Computed values

- trigonal MoZrSeTe₃ (P3m1, trigonal), neutral zirconium-on-molybdenum antisite defect, 24-atom cell, μi = μi(pure element): optB86b-vdW (remark: doubtful: it includes the strain energy of another functional's geometry) formation energy -1.19 eV